| formula | symmetry | case | theory | remark | result |
|---|---|---|---|---|---|
| monoclinic HfO2 | P21/c | Si on Hf's site next to interstitial Cu, charge +1, C1 symmetry, local vibrational mode: the only one, mainly a stretch of O-Si | HSE06 at r2SCAN's lattice | its lab check passed, but had no case like this; the structure may be metastable in r2SCAN; may lie within the host's longitudinal optical band | harmonic wavenumber 860 cm-1 |
| amorphous InGaZnO$_{4}$ quenched at 270 K/ps | - | O atom (neighbours Ga at 1.85 Å (which has 4 O), In at 2.11 Å (5 O), In at 2.13 Å (5 O); 2.42 Å from the defect) at an O vacancy (charge +2; the missing O was bonded to 1 In, 1 Ga and 2 Zn; nearest metals Ga at 2.2 Å, In at 2.4 Å, Zn at 2.7 Å, Zn at 2.9 Å and Ga at 3.3 Å) | r2SCAN ΔSCF | not checked against measurements; a learned potential made the glass; without the cell's charged background, about 0.2 eV higher per unit of positive charge | core-level O 1s binding-energy shift (relative to its element's mean in the defect-free film) 0.72 eV |
| tricarbonyl(2,3-dimethylbutadiene)ruthenium adsorbed on Si(100)-(2×1), with one H on each dimer atom | - | coverage 0.85 per nm², intact | RPBE-D3//r2SCAN+rVV10 | not checked against measurements | adsorption energy (negative if bound) -0.50 eV |
| amorphous SiO2 with 4.1 OH per nm² | - | benzenethiol adsorbed, 1.45 nm² cell | r2SCAN+rVV10 | one patch of a glass that a learned potential made; the slab has a lower form | shortest distance from the molecule's S to the surface's H 2.16 Å; shortest distance from the molecule's H to the surface's O 2.23 Å; net Bader charge of the adsorbed molecule 0.08 e |
| the reaction cyclo[C(CHCH2)CCCHCH]* → cyclo[C(CHCH)CCCHCH]* + H* on Ru(10-15) | - | - | rev-vdW-DF2 | this method missed its lab check | activation barrier from the adsorbed reactant 0.55 eV |
| cubic indium oxide | - | silicon–oxygen complex ($\mathrm{Si_{In}}$–$\mathrm{O_{i}}$), charge 0, spin 1/2, on the In site with 6 O at a mean 2.19 Å, about C1 symmetry, nucleus: In with 7 O at 2.09 to 2.47 Å, 2.09 Å from the atom with the most spin | DD-PBE0 on HSE06 geometries | this charge is never the stable one; the isotropic part lacks core polarization | isotropic ¹¹⁵In hyperfine coupling a -82.3 MHz; axial ¹¹⁵In hyperfine coupling b (A∥ = a + 2b) -1.68 MHz |
| a single S adatom on Mo(110) | - | - | r2SCAN+rVV10 | - | distance to the nearest Mo atom (at its lowest site) 2.39 Å; height above the clean surface's outermost atom (at its lowest site) 1.71 Å; Bader charge (at its lowest site) -0.91 e; magnitude of its Hirshfeld spin moment (at its lowest site) 0.00 μB |
| gas-phase dissociative ionization e⁻ + Ti(CH2SiMe3)Cl3 → Ti(CH2SiMe3)Cl2⁺ (rearranged) + Cl + 2 e⁻ | - | - | PBE0-D3(BJ)//ωB97X-D3(BJ) | not checked against measurements | thermochemical threshold energy at 0 K 10.86 eV |